| Formula | Symmetry | Case | Functional | Remark | Result |
|---|---|---|---|---|---|
| aluminum and phosphorus co-doped o-HfO2 (Pbcn), dopant contents 9.38% Al and 9.38% P of cation sites | - | stress-free, one quasi-random Hf26Al3P3O64 cell | r2SCAN+rVV10 | - | ECN of O 2.6; mean bond length around O 1.985 Å |
| 4H-carborundum | P63mc | Mg substitutional on Si next to a P substitutional on C (MgSi–PC), 4H polytype, charge 0, spin 1/2, on the quasi-cubic site of C and the quasi-cubic site of Si, about Cs symmetry, nucleus: Si with 4 C at 1.87 to 1.91 Å, 1.88 Å from the atom with the most spin | PBEsol on HSE06 geometries | the isotropic part lacks core polarization | isotropic HFCC of ²⁹Si 14.7 MHz; axial spin-dipolar term b of the ²⁹Si A-tensor (A∥ = a_iso + 2b) -0.35 MHz |
| Hf(NH3)I* dissociation to Hf(NH3)* + I* on the HfN(100) surface exposing both Hf and N | - | - | optB88-vdW//rev-vdW-DF2 | the same calculation in rev-vdW-DF2 missed its lab check; the top lies below the separated reactants or products | energy barrier for the surface reaction from the adsorbed initial state 0.30 eV |
| clean MgO(100) after replacing O with 2 F at 0.7 nm⁻² | - | recoil ejection of F from the surface, kick along the outward normal to the F atom, which has 2 F-Mg bonds to the surface and is outermost, 1.41 nm² cell at 0 K | r2SCAN molecular dynamics | not checked against measurements; it probably comes clear as an ion, and the cost of making it neutral is counted | estimated outward kinetic energy of the ejected F atom after a recoil of 7.186 eV 0.07 eV |
| unsupported (101) nanosheet comprising 8 cationic layers of m-ZrO2 (P21/c) | - | with 2 H2O taken up on each face per 42 Å² cell | r2SCAN+rVV10 | not checked against measurements | effective coordination number (ECoN) of cation layer 1, counted from the surface (average of the two surfaces) 5.8; effective coordination number (ECoN) of cation layer 2, counted from the surface (average of the two surfaces) 6.6; effective coordination number (ECoN) of cation layer 3, counted from the surface (average of the two surfaces) 6.6; effective coordination number (ECoN) of cation layer 4, counted from the surface (average of the two surfaces) 6.7 |
| cubic diamond (carbon) | - | substitutional Al next to substitutional Be (AlC–BeC), charge +1, spin 1, about C3v symmetry, nucleus: C with 4 C at 1.53 to 1.54 Å, 2.42 Å from the atom with the most spin, mean of 6 alike | r2SCAN on HSE06 geometries | - | atomic spin population (Voronoi partitioning) 0.032 electrons |
| Cl adsorbed as a single atom on NiAl(110) with Al/Ni termination and 5.3 C2H5 units per nm² preadsorbed | - | 0.94 nm² cell | r2SCAN+rVV10//rev-vdW-DF2 | the same calculation in rev-vdW-DF2 missed its lab check on clean surfaces; the layer rearranges into a lower form than its reference | adsorption energy E_ads (negative = bound) -3.51 eV; change in adsorbate binding energy from the clean surface (positive = weakened, negative = strengthened) -0.06 eV |
| α-cristobalite SiO2(101) with 4.9 single silanols per nm² | - | reaction Y-O-H* + Ti(OMe)4 → Y-O-Ti(OMe)3* + MeOH (next cycle's ligand exchange; following O-H* + YCp3 → O-Y(C5H5)2* + CpH and then O-Y(C5H5)2* + H2O → O-Y(C5H5)(OH)* + CpH and then O-Y(C5H5)(OH)* + H2O → O-Y(OH)2* + CpH; the grafted Y is bonded to three O and one OH of the surface), 1.63 nm² cell | transition-state theory on RPBE//r2SCAN+rVV10 | r2SCAN+rVV10 missed its lab check on barriers; a surface group had already gained or lost an atom, unlike in the equation; the reference surface relaxed to a lower form; the starting fragment isn't quite the equation's | log10 of the first-order rate constant in s⁻¹ for barrier crossing from the adsorbed state at 100 °C 4.6; log10 of the first-order rate constant in s⁻¹ for barrier crossing from the adsorbed state at 200 °C 6.3; log10 of the first-order rate constant in s⁻¹ for barrier crossing from the adsorbed state at 300 °C 7.4; log10 of the first-order rate constant in s⁻¹ for barrier crossing from the adsorbed state at 400 °C 8.2 |
| Ta-doped Σ17(410)[001] symmetric tilt grain boundary in fcc Cu | - | one solute atom per 0.79 nm² | r2SCAN | not checked against measurements | surface segregation energy from a substitutional site in bulk Cu, solute at its most stable site on either fracture surface (negative if bound) -0.41 eV |
| cubic boron monophosphide | - | Li substitutional on B (LiB) | DD-RSH-CAM | - | highest stable charge state 1 e; lowest stable charge state q -2 e |
| a-InGaO (In:Ga = 1:1) | - | O atom (bonded to 2 In and 1 Ga; 3.09 Å from the defect) at an O vacancy (charge +2; the missing O was bonded to 3 In; nearest metals In at 2.7 Å, In at 2.7 Å, Ga at 2.8 Å, In at 2.9 Å and In at 3.2 Å) | r2SCAN | not checked against measurements; a learned potential made the glass; without the cell's charged background, about 0.2 eV higher per unit of positive charge; with the core hole its sign may differ | O 1s BE shift (initial state only) vs. mean O BE of the defect-free film 0.08 eV; initial-state oxygen 1s core-electron binding energy minus that of the same atom without the defect 0.25 eV |
| outward S diffusion at Ru(10-11) | - | 1.5 S atoms/nm², from its most stable site 2.15 to 4.3 Å deep to that on the surface | BEEF-vdW on rescaled rev-vdW-DF2 geometries | not checked against measurements; a host atom moved far off its site; the saddle leads to a state with a displaced host atom | overall classical barrier height (ZPE excluded) 0.30 eV |